According to DFT-LDA, CaAl2Si2-type BaMg2As2 has a volume of 25.9 Å³/atom.
At the vdW-DF3-opt2 level, orthorhombic Cu2ZnSiSe2Te2 (Fmm2) shows a volume of 24.0 Å³/atom.
At the MS-PBEl level, monoclinic zirconium titanium tungsten silicide (ZrTiWSi6) (P2) (remark: doubtful: it includes the strain energy of another functional's geometry) shows an energy of formation of -0.39 eV/atom.
At the PBEsol+D3(BJ) level, rhombohedral cesium hexachloroantimonate (R-3) (remark: without LO-TO splitting) shows a top optical phonon of 329 cm-1.
At the SevenNet-l3i5 (machine-learned potential) level, monoclinic molybdenum diphosphide (C2/m) (at 12 GPa) shows a volume of 13.9 Å³/atom.
At the DFT-LDA level, monoclinic TaSn3S5TeSe2 (Pm) shows a calculated band gap of 0.00 eV.
According to r2SCAN meta-GGA, cubic TiCuZnAl intermetallic (F-43m) has an energy of formation of -0.23 eV/atom.
According to HSE06 hybrid DFT, orthorhombic magnesium lutetium oxide (MgLu2O4) (Cmce) has a calculated band gap of 5.41 eV.